r2SCAN run on Bi2F2OSr2Ti2 (I4/mmm) finished: nearest neighbours (Ti–O) = 2.07 Å, nearest neighbours (Sr–F) = 2.49 Å, nearest neighbours (Bi–Ti) = 2.95 Å
r2SCAN run on GdP2Ru2 (I4/mmm) finished: nearest neighbours (Ru–P) = 2.34 Å, nearest neighbours (Gd–P) = 3.11 Å
r2SCAN run on Mg3Nb6O11 (P-3m1) finished: nearest neighbours (Mg–O) = 1.97 Å, nearest neighbours (Nb–O) = 2.08 Å
r2SCAN run on B1 calcium sulfide finished: nearest neighbours (Ca–S) = 2.85 Å
r2SCAN run on F6Na2RbTm (R3) finished: nearest neighbours (Tm–F) = 2.14 Å, nearest neighbours (Na–F) = 2.21 Å, nearest neighbours (Rb–F) = 2.69 Å
r2SCAN run on MoNTa (P4/nmm) finished: nearest neighbours (Mo–N) = 2.19 Å, nearest neighbours (Ta–N) = 2.20 Å
r2SCAN run on MnP-type ruthenium arsenide finished: nearest neighbours (Ru–As) = 2.45 Å
r2SCAN run on Ca2O6RuSc (P21/c) finished: nearest neighbours (Ru–O) = 1.95 Å, nearest neighbours (Sc–O) = 2.08 Å, nearest neighbours (Ca–O) = 2.33 Å
r²SCAN+rVV10 run on Au2BrClRb4 (P2/m) finished: nearest neighbours (Rb–Cl) = 3.32 Å, nearest neighbours (Rb–Br) = 3.38 Å, nearest neighbours (Rb–Au) = 3.40 Å
r²SCAN+rVV10 run on beta-lead phosphate (R-3m) finished: nearest neighbours (P–O) = 1.54 Å, nearest neighbours (Pb–O) = 2.36 Å
r²SCAN+rVV10 run on CLa (C2/m) finished: nearest neighbours (C–C) = 1.35 Å, nearest neighbours (La–C) = 2.46 Å
r2SCAN run on ε-indium sulfide finished: nearest neighbours (In–S) = 2.57 Å
r2SCAN run on LaY7O12 (C2/c) finished: nearest neighbours (Y–O) = 2.23 Å, nearest neighbours (La–O) = 2.39 Å
r²SCAN+rVV10 run on Cu2Te (copper(I) telluride) (C2/m) finished: nearest neighbours (Cu–Cu) = 2.48 Å, nearest neighbours (Cu–Te) = 2.58 Å
r2SCAN run on CNTi4 (P21/c) finished: nearest neighbours (Ti–N) = 2.07 Å, nearest neighbours (Ti–C) = 2.10 Å
r²SCAN+rVV10 run on HgTe (F-43m) finished: nearest neighbours (Hg–Te) = 2.83 Å
r²SCAN+rVV10 run on Ba2IrSi (R3m) finished: nearest neighbours (Ir–Si) = 2.43 Å, nearest neighbours (Ba–Ir) = 3.32 Å, nearest neighbours (Ba–Si) = 3.32 Å
r2SCAN run on Ca2CuO3 (dicalcium cuprate) (Immm) finished: nearest neighbours (Cu–O) = 1.89 Å, nearest neighbours (Ca–O) = 2.31 Å
r2SCAN run on Ge2MgO5 (P-1) finished: nearest neighbours (Ge–O) = 1.75 Å, nearest neighbours (Mg–O) = 2.02 Å
r²SCAN+U run on Cr7O24P6 (P-1) finished: nearest neighbours (P–O) = 1.49 Å, nearest neighbours (Cr–O) = 1.89 Å
r²SCAN+rVV10 run on CrLiP2S6 (C2/c) finished: nearest neighbours (P–S) = 2.02 Å, nearest neighbours (Cr–S) = 2.43 Å, nearest neighbours (Li–S) = 2.61 Å
r²SCAN+rVV10 run on Bi3Cl7Te (P3m1) finished: nearest neighbours (Bi–Cl) = 2.73 Å, nearest neighbours (Bi–Te) = 3.00 Å
r2SCAN run on Ba3Gd4O9 (R32) finished: nearest neighbours (Gd–O) = 2.24 Å, nearest neighbours (Ba–O) = 2.63 Å
r2SCAN run on ordered Hf0.875Zr0.125O2 (I-4m2) finished: nearest neighbours (Hf–O) = 2.05 Å, nearest neighbours (Zr–O) = 2.07 Å
r²SCAN+rVV10 run on BiMgZn (C2/m) finished: nearest neighbours (Zn–Zn) = 2.39 Å, nearest neighbours (Zn–Bi) = 2.75 Å, nearest neighbours (Mg–Zn) = 2.85 Å
r²SCAN+rVV10 run on As4MgSn2Zn (I-4) finished: nearest neighbours (Zn–As) = 2.47 Å, nearest neighbours (Mg–As) = 2.59 Å, nearest neighbours (Sn–As) = 2.61 Å
r²SCAN+U+rVV10 run on Mn3O8Pd (R-3m) finished: nearest neighbours (Mn–O) = 1.91 Å, nearest neighbours (Pd–O) = 1.99 Å
r²SCAN+U run on BaMn3O6 (C2/m) finished: nearest neighbours (Mn–O) = 1.89 Å, nearest neighbours (Ba–O) = 2.74 Å
r2SCAN run on Ba3Cu2O10PtY2 (C2/m) finished: nearest neighbours (Cu–O) = 1.94 Å, nearest neighbours (Pt–O) = 2.01 Å, nearest neighbours (Y–O) = 2.25 Å, nearest neighbours (Ba–O) = 2.50 Å
r²SCAN+U run on Ca3MnNiO6 (R-3c) finished: nearest neighbours (Mn–O) = 1.90 Å, nearest neighbours (Ni–O) = 2.13 Å, nearest neighbours (Ca–O) = 2.35 Å
r²SCAN+rVV10 run on ZnTe (zinc telluride) (P-3m1) finished: nearest neighbours (Zn–Te) = 2.64 Å
r2SCAN run on Ba2In6PdRh (Immm) finished: nearest neighbours (Rh–In) = 2.57 Å, nearest neighbours (Pd–In) = 2.59 Å, nearest neighbours (Ba–In) = 3.68 Å